First-principles data

With r2SCAN, we obtain for AuLaS2O (P2_1) an average nearest-neighbor distance for oxygen atoms of 2.059 angstrom and an average nearest-neighbor distance for sulfur atoms of 2.329 angstrom.
Calculations on HPbOI (C2/m) with r²SCAN+rVV10 yield an average nearest-neighbor distance for oxygen atoms of 0.969 angstrom.
Calculations on HgBa2SOBr2 (Cm) with HSE06 yield an average nearest-neighbor distance for oxygen atoms of 2.019 angstrom and an average nearest-neighbor distance for sulfur atoms of 2.290 angstrom.